Relaxed structures from a DFT study of an adatom of N on free-standing monolayer 1T-SnSe2

They can include metastable forms and reference structures, such as a clean host or a free molecule. Learned potentials proposed many of the starting structures, and made any amorphous part.

A slab (NSe72Sn36, charge -2, net moment 1 μB), relaxed in r2SCAN+rVV10:
109
Lattice="22.8928 0 0 -11.4464 19.8258 0 0 0 19" pbc="T T F"
Se 1.938 1.109 7.302
Se 11.488 17.601 7.312
Se 5.75 1.11 7.412
Se 20.837 1.182 7.417
Se 7.65 4.417 7.449
Se 3.885 4.468 7.374
Se -5.702 14.298 7.44
Se 13.365 14.301 7.425
Se -7.608 17.606 7.376
Se -3.784 17.617 7.444
Se 9.54 1.101 7.468
Se 13.354 1.1 7.497
Se 17.129 1.1 7.521
Se -0.06 4.406 7.518
Se 11.447 4.414 7.478
Se 15.244 4.418 7.482
Se 19.078 4.435 7.525
Se -1.903 7.704 7.51
Se 1.906 7.712 7.507
Se 5.719 7.738 7.488
Se 9.548 7.724 7.476
Se 13.348 7.72 7.477
Se 17.18 7.715 7.491
Se -3.801 11.004 7.484
Se 0.008 11.016 7.507
Se 3.814 11.017 7.522
Se 7.626 11.036 7.508
Se 11.439 11.016 7.468
Se 15.274 11.018 7.464
Se -1.883 14.312 7.482
Se 1.91 14.312 7.512
Se 5.724 14.327 7.529
Se 9.524 14.299 7.456
Se 0.009 17.616 7.492
Se 3.821 17.617 7.525
Se 7.554 17.673 7.522
Sn 2.028 3.356 8.832
Sn -11.438 19.818 8.759
Sn 5.751 3.296 9
Sn 9.541 3.306 9.049
Sn 7.635 6.617 9.049
Sn -7.621 13.227 9.021
Sn -3.81 13.218 9.047
Sn 11.467 13.223 9.038
Sn -9.525 16.533 8.965
Sn -5.718 16.521 9.002
Sn 9.56 16.474 8.959
Sn -7.629 19.803 8.952
Sn -3.813 19.816 9.021
Sn 11.441 0.001 9.065
Sn 15.246 0 9.105
Sn 19.037 0.057 9.108
Sn 13.34 3.308 9.064
Sn 17.133 3.323 9.079
Sn 20.902 3.289 9.13
Sn -3.821 6.62 9.101
Sn -0.01 6.604 9.106
Sn 3.819 6.633 9.056
Sn 11.443 6.619 9.056
Sn 15.256 6.624 9.062
Sn -5.724 9.921 9.057
Sn -1.904 9.909 9.08
Sn 1.907 9.916 9.095
Sn 5.728 9.925 9.096
Sn 9.541 9.926 9.065
Sn 13.359 9.923 9.05
Sn 0.006 13.217 9.08
Sn 3.816 13.224 9.105
Sn 7.625 13.234 9.096
Sn -1.904 16.52 9.052
Sn 1.911 16.524 9.091
Sn 5.723 16.532 9.128
Se 3.796 2.188 10.529
Se -9.525 18.726 10.502
Se 7.61 2.203 10.605
Se 11.425 2.211 10.642
Se 1.929 5.448 10.605
Se 5.706 5.487 10.601
Se 9.537 5.511 10.628
Se 13.331 5.522 10.636
Se 11.445 8.817 10.633
Se 15.259 8.832 10.638
Se -5.731 12.131 10.622
Se -1.907 12.122 10.647
Se 9.552 12.136 10.636
Se 13.362 12.128 10.615
Se -7.646 15.433 10.572
Se -3.821 15.43 10.613
Se 11.523 15.424 10.593
Se -1.93 18.724 10.628
Se -5.736 18.751 10.572
Se 15.216 2.227 10.657
Se 18.946 2.262 10.706
Se 17.137 5.53 10.654
Se -1.919 5.556 10.694
Se -3.834 8.825 10.655
Se 0.008 8.815 10.673
Se 3.817 8.786 10.668
Se 7.642 8.81 10.65
Se 1.898 12.116 10.675
Se 5.744 12.122 10.682
Se -0.013 15.421 10.652
Se 3.808 15.419 10.687
Se 7.631 15.419 10.675
Se 1.886 18.742 10.668
Se 5.673 18.717 10.702
Se -0.261 1.969 10.783
Se 9.6 19.048 10.777
N 21.732 0.67 11.698

A slab (NSe72Sn36, charge -2, net moment 1 μB), relaxed in r2SCAN+rVV10:
109
Lattice="22.8928 0 0 -11.4464 19.8258 0 0 0 19" pbc="T T F"
Se -1.876 14.302 7.65
Se 9.529 1.104 7.682
Se 13.35 1.11 7.684
Se 17.166 1.099 7.743
Se 11.431 4.427 7.701
Se 15.238 4.42 7.699
Se 19.077 4.411 7.741
Se -1.9 7.686 7.701
Se 1.91 7.692 7.747
Se 9.516 7.724 7.736
Se 13.328 7.713 7.7
Se 17.16 7.711 7.681
Se -3.807 11.001 7.655
Se 0.028 11.005 7.684
Se 3.819 11.014 7.722
Se 15.255 11.023 7.681
Se -5.701 14.286 7.657
Se 1.931 14.301 7.685
Se 5.741 14.327 7.749
Se -7.555 17.579 7.688
Se -3.775 17.621 7.658
Se 0.017 17.623 7.657
Se 3.841 17.63 7.705
Se 5.707 1.105 7.753
Se 0.003 4.394 7.806
Se 3.78 4.378 7.822
Se 7.581 4.406 7.75
Se 5.705 7.69 7.752
Se 7.64 11.042 7.753
Se 11.422 11.059 7.751
Se 13.343 14.332 7.754
Se 9.545 14.364 7.823
Se 7.643 17.627 7.809
Se 20.998 1.094 7.895
Se 1.814 1.049 7.995
Se 11.445 17.732 7.997
Sn -5.718 9.916 9.244
Sn -3.795 13.202 9.226
Sn 0.011 13.212 9.243
Sn -5.678 16.496 9.245
Sn -1.884 16.512 9.228
Sn 0.001 19.82 9.247
Sn 15.234 0.003 9.282
Sn 9.521 3.306 9.288
Sn 13.332 3.315 9.271
Sn 17.141 3.322 9.312
Sn -0.013 6.604 9.329
Sn 3.802 6.598 9.347
Sn 7.617 6.607 9.322
Sn 11.431 6.618 9.289
Sn 15.242 6.623 9.27
Sn 19.061 6.633 9.278
Sn -1.904 9.907 9.253
Sn 1.91 9.907 9.291
Sn 5.722 9.914 9.319
Sn 9.533 9.927 9.322
Sn 13.344 9.928 9.288
Sn -7.594 13.201 9.269
Sn 3.823 13.219 9.293
Sn 7.634 13.235 9.349
Sn -9.473 16.478 9.321
Sn 1.916 16.522 9.256
Sn 5.722 16.536 9.332
Sn -7.56 19.791 9.32
Sn -3.782 19.803 9.269
Sn 19.014 0.012 9.396
Sn 5.695 3.292 9.38
Sn 20.943 3.355 9.393
Sn 11.444 13.248 9.381
Sn 1.874 3.287 9.473
Sn 9.538 16.56 9.475
Sn 22.754 0.082 9.654
Se 11.444 2.193 10.841
Se -3.836 8.828 10.836
Se 15.27 8.819 10.84
Se -5.698 12.082 10.823
Se -1.894 12.12 10.818
Se -3.761 15.389 10.808
Se 0.004 15.406 10.82
Se -1.865 18.721 10.825
Se 1.884 18.735 10.839
Se 7.642 2.17 10.88
Se 15.204 2.209 10.86
Se 18.994 2.253 10.942
Se 5.731 5.515 10.924
Se 9.541 5.519 10.877
Se 13.338 5.518 10.85
Se -1.981 5.594 10.91
Se 17.137 5.556 10.859
Se -0.003 8.826 10.867
Se 3.801 8.818 10.895
Se 7.636 8.809 10.898
Se 11.438 8.805 10.877
Se 1.899 12.121 10.85
Se 5.711 12.125 10.896
Se 9.537 12.105 10.925
Se 13.389 12.123 10.88
Se -7.489 15.313 10.877
Se 3.802 15.416 10.87
Se -5.558 18.656 10.877
Se 5.613 18.745 10.913
Se 3.834 2.199 10.989
Se 1.9 5.56 10.955
Se 7.583 15.401 10.957
Se 11.46 15.406 10.991
Se -0.129 2.402 11.072
Se 9.304 18.738 11.074
Se -9.053 18.446 11.171
N -10.543 19.308 11.35

A slab (NSe72Sn36, charge +2, net moment 1 μB), relaxed in HSE06:
109
Lattice="22.9362 0 0 -11.4681 19.8634 0 0 0 19" pbc="T T F"
Se 5.871 1.222 7.352
Se 7.819 4.571 7.444
Se 9.631 1.148 7.538
Se -3.797 17.637 7.529
Se 1.855 1.137 7.634
Se 13.412 1.124 7.64
Se 11.544 4.47 7.6
Se -7.736 17.644 7.567
Se 0.022 17.656 7.631
Se 17.204 1.113 7.668
Se 21.01 1.101 7.651
Se -0.004 4.424 7.707
Se 15.313 4.449 7.658
Se 19.107 4.438 7.672
Se -1.898 7.73 7.726
Se 5.719 7.72 7.717
Se 9.597 7.808 7.665
Se 13.409 7.779 7.674
Se 17.215 7.759 7.695
Se -3.821 11.045 7.707
Se 0.013 11.009 7.733
Se 3.819 11.014 7.747
Se 7.641 11.043 7.737
Se 11.482 11.089 7.72
Se 15.292 11.077 7.705
Se -5.758 14.345 7.653
Se -1.903 14.323 7.663
Se 1.917 14.328 7.705
Se 5.729 14.335 7.73
Se 9.547 14.348 7.738
Se 13.37 14.403 7.725
Se 7.634 17.648 7.703
Se 11.442 17.621 7.677
Se 3.827 17.654 7.685
Se 3.781 4.292 7.788
Se 1.927 7.679 7.765
Sn 4.03 0.08 8.713
Sn 6.01 3.489 8.877
Sn -3.722 19.853 9.024
Sn 9.654 3.35 9.102
Sn -5.708 16.553 9.127
Sn 11.515 0.005 9.175
Sn 15.296 0.006 9.233
Sn 19.084 0 9.24
Sn 13.411 3.336 9.205
Sn 17.186 3.327 9.231
Sn 20.956 3.308 9.229
Sn 7.706 6.72 9.211
Sn 11.51 6.668 9.21
Sn 15.305 6.653 9.243
Sn -3.813 13.254 9.245
Sn -1.889 16.549 9.172
Sn 1.915 16.552 9.242
Sn 11.417 19.808 9.176
Sn 1.766 3.284 9.308
Sn -3.832 6.644 9.266
Sn -0.017 6.626 9.311
Sn 3.834 6.628 9.332
Sn -1.912 9.941 9.291
Sn 1.914 9.93 9.322
Sn 5.735 9.947 9.307
Sn -5.736 9.964 9.27
Sn 9.582 9.982 9.284
Sn 13.394 9.969 9.271
Sn 0.006 13.24 9.269
Sn 3.816 13.243 9.298
Sn 7.63 13.245 9.308
Sn -7.664 13.28 9.263
Sn 11.467 13.271 9.302
Sn 9.503 16.538 9.29
Sn 5.712 16.55 9.276
Sn 13.305 16.606 9.283
N -9.885 18.744 10.287
Se -5.753 18.837 10.519
Se 7.555 2.219 10.57
Se 11.438 2.222 10.734
Se 5.8 5.429 10.723
Se 9.563 5.501 10.721
Se -3.83 15.512 10.747
Se -1.931 18.805 10.698
Se -0.085 2.134 10.804
Se 15.273 2.221 10.793
Se 19.081 2.205 10.804
Se -1.917 5.487 10.831
Se 13.38 5.532 10.784
Se 17.201 5.525 10.812
Se -3.827 8.849 10.842
Se 7.665 8.832 10.845
Se 11.482 8.841 10.824
Se 15.297 8.855 10.828
Se -5.744 12.217 10.823
Se -1.915 12.162 10.835
Se -0.02 15.481 10.794
Se 3.802 15.463 10.842
Se -7.656 15.628 10.781
Se 1.9 18.78 10.787
Se 5.728 18.772 10.82
Se 9.563 18.767 10.811
Se 3.501 1.639 10.908
Se 1.942 5.432 10.876
Se 0.007 8.811 10.875
Se 3.837 8.809 10.887
Se 1.903 12.146 10.863
Se 5.725 12.14 10.874
Se 9.563 12.167 10.87
Se 13.39 12.188 10.851
Se 7.618 15.459 10.865
Se 11.455 15.51 10.865
Se -9.15 19.482 11.648

A slab (NSe72Sn36, charge +1), relaxed in HSE06:
109
Lattice="22.9362 0 0 -11.4681 19.8634 0 0 0 19" pbc="T T F"
Se 15.149 4.516 7.217
Se 9.575 14.172 7.216
Se 13.382 1.116 7.343
Se 17.254 1.121 7.325
Se 5.746 14.342 7.342
Se 3.821 17.655 7.317
Se 7.686 17.693 7.325
Se 9.545 1.104 7.41
Se 7.611 4.403 7.437
Se 11.416 4.422 7.366
Se 5.708 7.7 7.436
Se 9.537 7.713 7.391
Se 17.224 7.728 7.444
Se 13.366 7.753 7.393
Se -3.813 11.034 7.449
Se -0.005 11.025 7.44
Se 3.818 11.024 7.409
Se 7.626 10.986 7.365
Se 11.486 11.01 7.392
Se 15.298 11.039 7.443
Se -1.913 14.345 7.422
Se 1.909 14.342 7.378
Se -5.73 14.354 7.449
Se 13.393 14.363 7.444
Se -3.834 17.657 7.441
Se -0.005 17.656 7.379
Se 5.713 1.096 7.492
Se 3.787 4.393 7.515
Se -1.904 7.71 7.5
Se 1.894 7.71 7.491
Se -7.654 17.67 7.501
Se 1.892 1.073 7.606
Se 21.144 1.171 7.556
Se -0.036 4.412 7.606
Se 19.171 4.365 7.556
Se 11.455 17.73 7.555
Sn 16.988 3.452 8.642
Sn 9.572 16.297 8.641
Sn 19.134 0.012 8.87
Sn 13.325 3.318 8.887
Sn 11.449 6.626 8.946
Sn 9.551 9.913 8.945
Sn 3.816 13.244 8.936
Sn 7.624 13.191 8.886
Sn 1.912 16.553 8.922
Sn 5.727 16.562 8.878
Sn -0.002 19.857 8.937
Sn 3.828 19.853 8.878
Sn 5.741 3.304 9.049
Sn 9.542 3.308 8.974
Sn 3.82 6.631 9.048
Sn 7.634 6.615 8.989
Sn 15.268 6.682 8.952
Sn -5.726 9.947 9.011
Sn -1.912 9.94 9.029
Sn 1.91 9.941 9.008
Sn 5.725 9.92 8.972
Sn 13.381 9.932 8.991
Sn -7.628 13.241 9.011
Sn -3.815 13.246 9.005
Sn 0.002 13.245 8.976
Sn 11.51 13.192 8.952
Sn -5.727 16.548 9.029
Sn -1.908 16.553 8.977
Sn -3.815 19.858 9.009
Sn -3.818 6.641 9.066
Sn 0.002 6.644 9.116
Sn -9.537 16.547 9.066
Sn -7.624 19.854 9.116
Sn 1.946 3.33 9.151
Sn 0.044 0.08 9.254
Sn -1.819 3.308 9.255
Se 15.395 2.245 10.384
Se 7.73 15.52 10.383
Se 5.726 18.755 10.441
Se 11.513 2.205 10.504
Se 17.147 5.441 10.478
Se 9.572 5.518 10.531
Se 13.386 5.497 10.472
Se 7.653 8.841 10.53
Se 11.457 8.822 10.525
Se 1.93 12.17 10.538
Se 5.754 12.179 10.503
Se 9.542 12.155 10.471
Se 11.374 15.44 10.477
Se 0.03 15.466 10.521
Se 3.857 15.467 10.472
Se -1.874 18.76 10.539
Se 1.944 18.78 10.472
Se 7.692 2.203 10.577
Se 5.756 5.531 10.59
Se 15.279 8.824 10.562
Se -3.848 8.851 10.6
Se 0.009 8.88 10.612
Se 3.842 8.871 10.576
Se -5.731 12.141 10.576
Se 13.369 12.131 10.562
Se -1.901 12.157 10.568
Se -7.638 15.416 10.6
Se -3.801 15.449 10.568
Se -5.685 18.742 10.613
Se 3.893 2.21 10.667
Se -1.942 5.619 10.697
Se 1.949 5.577 10.666
Se -9.484 18.683 10.697
Se 0.157 2.296 10.808
Se 19.427 1.96 10.889
Se 9.495 19.154 10.883
N 20.429 0.759 11.784

A slab (NSe72Sn36, charge +1), relaxed in HSE06:
109
Lattice="22.9362 0 0 -11.4681 19.8634 0 0 0 19" pbc="T T F"
Se 13.338 14.158 7.747
Se -7.664 17.525 7.661
Se 5.779 1.22 7.82
Se -5.751 14.314 7.835
Se -3.761 17.636 7.775
Se 9.566 1.127 7.879
Se 13.391 1.108 7.907
Se 11.445 4.413 7.943
Se 15.278 4.408 7.936
Se -1.923 7.728 7.947
Se 13.349 7.701 7.938
Se 17.185 7.712 7.926
Se -3.837 11.021 7.9
Se 0.005 11.02 7.927
Se 11.42 10.986 7.945
Se 15.277 10.98 7.882
Se -1.893 14.322 7.859
Se 1.933 14.33 7.916
Se 0.041 17.648 7.862
Se 3.856 17.65 7.925
Se 17.22 1.099 7.958
Se 1.766 1.189 8.027
Se 0.001 4.431 8.026
Se 7.598 4.411 7.999
Se 19.102 4.412 7.956
Se 1.913 7.72 7.999
Se 5.712 7.706 8.03
Se 9.517 7.699 7.991
Se 3.827 11.019 7.975
Se 7.633 11.02 7.995
Se 5.745 14.339 7.966
Se 9.544 14.353 7.978
Se 7.675 17.653 7.99
Se 21.052 1.083 8.058
Se 3.787 4.404 8.093
Se 11.51 17.751 8.09
Sn -7.59 19.779 8.884
Sn 13.332 16.273 9.182
Sn -5.657 16.537 9.335
Sn -3.803 13.225 9.43
Sn 15.3 13.184 9.393
Sn -1.877 16.534 9.394
Sn -3.742 19.822 9.396
Sn 0.032 19.845 9.444
Sn 9.548 3.308 9.508
Sn 13.366 3.304 9.494
Sn 17.178 3.312 9.517
Sn 11.45 6.605 9.529
Sn 15.272 6.612 9.499
Sn 19.085 6.642 9.508
Sn -1.921 9.938 9.488
Sn 1.9 9.939 9.532
Sn 13.361 9.901 9.486
Sn 17.189 9.922 9.475
Sn 0.006 13.235 9.463
Sn 3.818 13.237 9.517
Sn 7.624 13.231 9.546
Sn 11.402 13.17 9.5
Sn 1.926 16.544 9.462
Sn 5.733 16.547 9.525
Sn 3.824 19.856 9.49
Sn 19.091 0.002 9.574
Sn 5.72 3.331 9.603
Sn 20.974 3.366 9.563
Sn 3.797 6.646 9.614
Sn 7.625 6.612 9.586
Sn -0.03 6.656 9.553
Sn 5.718 9.93 9.568
Sn 9.527 9.897 9.555
Sn 9.534 16.55 9.587
Sn 1.856 3.368 9.681
Sn 22.86 0.093 9.774
Se -7.719 15.59 10.868
Se -5.577 18.688 10.869
Se 7.625 2.135 11.038
Se 11.448 2.175 11.039
Se 15.276 8.838 11.049
Se -1.925 12.149 11.028
Se -5.764 12.185 11.005
Se 13.395 12.164 11.003
Se -3.83 15.431 10.951
Se -0.013 15.448 11.006
Se 11.539 15.432 11.011
Se -1.867 18.732 10.975
Se 1.914 18.746 11.031
Se 15.261 2.197 11.061
Se 19.065 2.232 11.11
Se 9.55 5.49 11.106
Se 13.366 5.505 11.07
Se 17.173 5.53 11.068
Se -1.974 5.585 11.105
Se 7.629 8.82 11.14
Se 11.47 8.824 11.089
Se -3.856 8.869 11.057
Se -0.032 8.865 11.091
Se 3.803 8.857 11.141
Se 5.718 12.144 11.112
Se 9.547 12.121 11.11
Se 1.891 12.153 11.071
Se 3.809 15.449 11.067
Se 7.634 15.429 11.118
Se 5.702 18.752 11.091
Se -0.122 2.365 11.215
Se 5.713 5.505 11.177
Se 1.865 5.594 11.178
Se 9.477 18.735 11.182
Se 3.734 2.339 11.318
N -10.205 19.346 11.275
Se -8.556 19.631 11.339

A slab (NSe72Sn36, net moment 1 μB), relaxed in HSE06:
109
Lattice="22.9362 0 0 -11.4681 19.8634 0 0 0 19" pbc="T T F"
Se 11.35 17.6 7.548
Se 9.611 1.139 7.647
Se 5.835 1.183 7.631
Se 5.688 14.331 7.65
Se 9.508 14.31 7.625
Se 3.791 17.66 7.646
Se 7.583 17.652 7.619
Se 13.407 1.129 7.651
Se 17.215 1.124 7.658
Se 21.041 1.107 7.673
Se 3.818 4.434 7.719
Se 15.327 4.446 7.683
Se 19.16 4.419 7.732
Se 7.687 4.474 7.659
Se 11.507 4.455 7.66
Se 1.898 7.721 7.742
Se 5.725 7.736 7.694
Se 9.576 7.759 7.669
Se 13.409 7.763 7.689
Se 17.229 7.754 7.731
Se -0.022 11.035 7.735
Se 3.791 11.025 7.699
Se 7.619 11.025 7.665
Se 11.475 11.053 7.67
Se 15.301 11.091 7.733
Se 1.876 14.342 7.687
Se -5.753 14.398 7.749
Se -1.937 14.357 7.724
Se 13.372 14.374 7.674
Se -3.831 17.67 7.704
Se -0.011 17.667 7.67
Se 1.987 1.073 7.798
Se 0.027 4.4 7.76
Se -1.901 7.728 7.756
Se -3.829 11.062 7.75
Se -7.661 17.764 7.8
Sn 7.74 0.045 9.222
Sn 11.51 0.022 9.218
Sn 15.3 0.008 9.212
Sn 4.033 0.144 9.215
Sn 13.415 3.337 9.225
Sn 17.228 3.32 9.249
Sn 5.807 3.399 9.233
Sn 9.608 3.356 9.219
Sn 7.673 6.671 9.241
Sn 11.496 6.66 9.236
Sn 9.555 9.957 9.233
Sn 3.799 13.244 9.239
Sn 7.612 13.235 9.209
Sn 11.431 13.252 9.216
Sn 5.698 16.549 9.198
Sn 9.489 16.527 9.16
Sn 1.896 16.564 9.228
Sn 13.239 16.581 9.196
Sn 11.421 19.75 9.193
Sn 7.629 19.847 9.208
Sn -1.874 3.267 9.31
Sn 1.935 3.301 9.322
Sn -3.807 6.621 9.302
Sn 0.008 6.615 9.322
Sn 3.832 6.63 9.283
Sn 15.313 6.648 9.261
Sn -1.918 9.944 9.314
Sn 1.9 9.936 9.292
Sn 5.723 9.938 9.251
Sn -5.74 9.966 9.301
Sn 13.388 9.969 9.258
Sn -7.679 13.315 9.307
Sn -3.841 13.277 9.308
Sn -0.018 13.255 9.28
Sn -5.752 16.601 9.308
Sn -1.917 16.58 9.259
N -10.132 18.438 10.247
Se 0.056 2.079 10.834
Se 11.507 2.236 10.779
Se 15.309 2.215 10.788
Se 19.114 2.174 10.814
Se 3.958 2.289 10.831
Se 7.72 2.262 10.781
Se 13.398 5.539 10.801
Se 17.209 5.519 10.835
Se 5.79 5.567 10.824
Se 9.592 5.554 10.79
Se 3.829 8.836 10.839
Se 7.658 8.856 10.808
Se 11.474 8.859 10.802
Se 15.286 8.853 10.838
Se 5.717 12.146 10.799
Se 9.532 12.146 10.785
Se 1.904 12.156 10.833
Se 13.34 12.175 10.819
Se 7.603 15.444 10.755
Se 11.366 15.429 10.764
Se -0.007 15.48 10.818
Se 3.802 15.461 10.787
Se -7.743 15.58 10.83
Se 9.483 18.704 10.759
Se -1.856 18.804 10.803
Se 1.927 18.78 10.784
Se 5.715 18.758 10.771
Se -5.617 18.856 10.823
Se -1.891 5.489 10.871
Se 1.935 5.51 10.873
Se -3.827 8.841 10.866
Se 0.001 8.835 10.871
Se -5.759 12.193 10.865
Se -1.921 12.167 10.862
Se -3.833 15.5 10.855
Se -9.023 19.062 11.452

A slab (NSe72Sn36, charge +2, net moment 1 μB), relaxed in rev-vdW-DF2:
109
Lattice="23.0873 0 0 -11.5437 19.9942 0 0 0 19" pbc="T T F"
Se 15.266 4.529 7.331
Se 9.631 14.288 7.331
Se 17.344 1.101 7.443
Se 7.702 17.802 7.442
Se 9.61 1.109 7.524
Se 13.453 1.116 7.464
Se 7.682 4.44 7.527
Se 11.5 4.448 7.474
Se 5.762 7.764 7.527
Se 9.607 7.768 7.492
Se 13.457 7.802 7.495
Se 17.335 7.771 7.541
Se 3.841 11.1 7.524
Se 7.678 11.067 7.474
Se 11.561 11.085 7.495
Se 1.909 14.43 7.514
Se 5.769 14.425 7.464
Se 13.473 14.459 7.541
Se -0.016 17.765 7.514
Se 3.826 17.76 7.454
Se 1.935 1.094 7.605
Se 5.774 1.108 7.563
Se 3.84 4.439 7.565
Se 19.314 4.37 7.615
Se -0.009 4.461 7.605
Se -1.921 7.76 7.586
Se 1.923 7.778 7.563
Se -3.845 11.103 7.569
Se -0.01 11.096 7.558
Se 15.397 11.111 7.554
Se -5.774 14.445 7.569
Se -1.935 14.434 7.554
Se -7.707 17.783 7.587
Se -3.863 17.769 7.558
Se 11.518 17.874 7.615
Se 21.216 1.141 7.731
Sn 17.109 3.45 8.797
Sn 9.619 16.424 8.796
Sn 13.409 3.338 9.04
Sn 7.671 13.275 9.04
Sn 5.73 16.631 9.045
Sn 3.8 19.972 9.046
Sn 9.609 3.332 9.121
Sn 7.695 6.664 9.124
Sn 11.528 6.671 9.088
Sn 15.365 6.715 9.087
Sn 5.767 9.988 9.121
Sn 9.617 9.98 9.088
Sn 13.467 9.997 9.135
Sn -0.009 13.326 9.148
Sn 3.828 13.317 9.107
Sn 11.575 13.281 9.087
Sn 1.902 16.649 9.102
Sn -1.932 16.656 9.149
Sn 7.608 19.943 9.052
Sn -0.021 19.983 9.107
Sn 3.896 0.003 9.199
Sn 5.795 3.336 9.16
Sn 1.982 3.366 9.2
Sn -3.847 6.693 9.185
Sn 0.027 6.705 9.198
Sn 3.863 6.683 9.16
Sn -5.767 10.01 9.164
Sn -1.926 10.007 9.181
Sn 1.924 10.008 9.155
Sn -7.682 13.326 9.164
Sn -3.847 13.33 9.174
Sn -9.595 16.648 9.185
Sn -5.764 16.655 9.181
Sn -3.838 19.989 9.155
Sn 0.124 0.064 9.273
Sn -1.806 3.407 9.273
Se 15.504 2.244 10.586
Se 17.295 5.45 10.647
Se 7.771 15.636 10.586
Se 11.444 15.585 10.647
Se 11.588 2.22 10.703
Se 13.484 5.53 10.659
Se 9.638 5.557 10.714
Se 7.708 8.9 10.714
Se 11.536 8.882 10.709
Se 15.387 8.868 10.744
Se 1.931 12.231 10.744
Se 9.607 12.244 10.659
Se 13.449 12.223 10.744
Se 5.793 12.257 10.702
Se 0.012 15.558 10.739
Se 3.862 15.552 10.691
Se -1.909 18.883 10.745
Se 1.932 18.895 10.691
Se 5.716 18.851 10.656
Se 3.898 2.224 10.79
Se 7.729 2.223 10.753
Se -1.934 5.606 10.828
Se 1.952 5.596 10.79
Se 5.789 5.564 10.75
Se -3.867 8.886 10.785
Se 0.003 8.908 10.786
Se 3.866 8.914 10.753
Se -5.777 12.215 10.775
Se -1.922 12.224 10.774
Se -7.705 15.534 10.785
Se -3.842 15.549 10.774
Se -9.58 18.848 10.828
Se -5.751 18.875 10.786
Se 0.116 2.289 10.877
Se 19.496 1.961 11.043
Se 9.522 19.237 11.043
N 20.916 0.968 11.669

A slab (NSe72Sn36, charge +1), relaxed in r2SCAN+rVV10:
109
Lattice="22.8928 0 0 -11.4464 19.8258 0 0 0 19" pbc="T T F"
Se -7.642 17.517 7.636
Se 13.327 14.163 7.704
Se -3.754 17.616 7.722
Se 9.574 1.144 7.807
Se 13.379 1.12 7.842
Se 5.779 1.22 7.77
Se 15.262 10.977 7.831
Se -5.724 14.292 7.782
Se -1.881 14.302 7.808
Se 0.047 17.623 7.801
Se 17.193 1.113 7.891
Se 7.594 4.415 7.945
Se 11.439 4.423 7.88
Se 15.264 4.415 7.876
Se 19.084 4.416 7.909
Se -1.899 7.71 7.912
Se 9.509 7.698 7.936
Se 13.338 7.704 7.88
Se 17.17 7.708 7.876
Se -3.812 11.003 7.853
Se 0.018 11 7.886
Se 3.828 11 7.93
Se 7.626 11.007 7.941
Se 11.411 10.983 7.888
Se 1.936 14.307 7.862
Se 5.739 14.318 7.907
Se 9.534 14.338 7.916
Se 3.851 17.625 7.861
Se 7.658 17.629 7.916
Se 21.015 1.102 7.988
Se 1.807 1.173 8.017
Se 0.024 4.416 8.002
Se 1.921 7.703 7.968
Se 5.707 7.695 7.988
Se 11.479 17.722 8.006
Se 3.787 4.397 8.058
Sn -7.521 19.742 8.952
Sn 13.321 16.283 9.151
Sn -5.643 16.51 9.297
Sn -3.718 19.811 9.334
Sn 15.27 0.004 9.439
Sn 13.355 3.312 9.445
Sn -5.723 9.913 9.438
Sn 13.349 9.9 9.442
Sn -3.785 13.208 9.393
Sn 0.016 13.217 9.429
Sn 15.282 13.178 9.36
Sn -1.865 16.515 9.352
Sn 1.93 16.522 9.417
Sn 0.044 19.822 9.392
Sn 19.055 0.011 9.514
Sn 9.548 3.317 9.459
Sn 17.158 3.318 9.473
Sn 20.949 3.358 9.535
Sn -3.829 6.634 9.479
Sn -0.013 6.639 9.541
Sn 7.625 6.611 9.549
Sn 11.443 6.609 9.483
Sn 15.256 6.613 9.457
Sn -1.903 9.922 9.462
Sn 1.908 9.924 9.509
Sn 5.718 9.918 9.536
Sn 9.524 9.895 9.511
Sn 3.82 13.22 9.479
Sn 7.619 13.216 9.502
Sn 11.4 13.17 9.454
Sn 5.727 16.525 9.474
Sn 9.518 16.532 9.529
Sn 5.726 3.325 9.567
Sn 3.803 6.633 9.596
Sn 22.813 0.08 9.698
Sn 1.875 3.346 9.676
Se -5.559 18.682 10.84
Se -3.813 15.421 10.926
Se -7.684 15.571 10.854
Se -1.86 18.714 10.936
Se 7.639 2.138 11.008
Se 11.442 2.183 11.004
Se 15.243 2.203 11.027
Se 13.354 5.507 11.038
Se 17.149 5.528 11.045
Se 15.258 8.835 11.023
Se -3.837 8.858 11.041
Se -1.911 12.138 11.009
Se -5.74 12.173 10.983
Se 13.38 12.157 10.979
Se -0.004 15.432 10.979
Se 3.81 15.432 11.036
Se 11.53 15.441 10.98
Se 1.915 18.723 10.996
Se 19.035 2.229 11.082
Se 9.551 5.491 11.077
Se -1.957 5.568 11.098
Se 3.81 8.847 11.131
Se 7.632 8.817 11.117
Se 11.462 8.823 11.06
Se -0.02 8.854 11.084
Se 1.898 12.141 11.053
Se 5.72 12.132 11.087
Se 9.546 12.12 11.079
Se 7.627 15.412 11.082
Se 5.693 18.728 11.051
Se 9.447 18.709 11.135
Se -0.107 2.324 11.2
Se 5.724 5.497 11.161
Se 1.878 5.578 11.179
Se 3.771 2.309 11.296
N -10.249 19.227 11.252
Se -8.59 19.494 11.364
